Compound	Symmetry	Theory	Result
MgGeSb2	I-42d	r²SCAN+rVV10	hole mass (in the ab plane) 0.39 m_e; hole mass (along c) 0.18 m_e
C4H8ClN	P21/c	r²SCAN+rVV10	hole mass (along c) 4.0 m_e; hole mass (along b) 9.1 m_e
orthorhombic Sr2InSbTe5	No. 36	r²SCAN+rVV10	hole mass (along a) 0.24 m_e; hole mass (along c) 0.27 m_e; hole mass (along b) 5.0 m_e
rhombohedral K6TlF12	No. 148	DFT (r2SCAN)	hole mass (in the ab plane) 14 m_e; hole mass (along c) 24 m_e
rhombohedral HgTl2Te	No. 166	r²SCAN+rVV10	hole mass (in the ab plane) 0.15 m_e; hole mass (along c) 0.60 m_e
hexagonal Li2BaSiO4 (lithium barium orthosilicate)	No. 185	DFT (r2SCAN)	hole mass (in the ab plane) 2.4 m_e; hole mass (along c) 21 m_e
orthorhombic Mg2TiO4 (magnesium orthotitanate)	No. 55	DFT (r2SCAN)	hole mass (along b) 0.58 m_e; hole mass (along c) 1.9 m_e; hole mass (along a) 2.1 m_e
tetragonal lead tellurite	-	DFT (r2SCAN)	hole mass (in the ab plane) 1.9 m_e; hole mass (along c) 5.6 m_e
trigonal YCr(PO4)2	No. 164	r²SCAN+U	hole mass (in the ab plane) 4.7 m_e
Ce2GeCl2	P-3m1	r²SCAN+rVV10	hole mass (in the ab plane) 26 m_e
monoclinic Rb5ClF4	No. 12	r²SCAN+rVV10	hole mass (along b) 1.3 m_e
monoclinic Mg(NH3)(H5BN)2 (magnesium amidoborane monoammoniate)	No. 14	r²SCAN+rVV10	hole mass (along b) 1.5 m_e; hole mass (at 5° from [10−1]) 14 m_e; hole mass (at 10° from [101]) 20 m_e
Al4SnSe7	Pmn21	r²SCAN+rVV10	hole mass (along a) 1.8 m_e; hole mass (along c) 1.9 m_e; hole mass (along b) 9.0 m_e
triclinic C17H14O5S	No. 2	r²SCAN+rVV10	hole mass (at 12° from [1−10]) 3.3 m_e; hole mass (at 17° from [110]) 19 m_e
triclinic C17H12N2O4	No. 2	r²SCAN+rVV10	hole mass (at 8° from b) 7.4 m_e; hole mass (at 20° from the normal to the bc plane) 20 m_e
monoclinic Tl2UPuSe4	No. 10	r²SCAN+rVV10	hole mass (along b) 4.2 m_e; hole mass (at 5° from the normal to the bc plane) 6.0 m_e; hole mass (at 5° from c) 19 m_e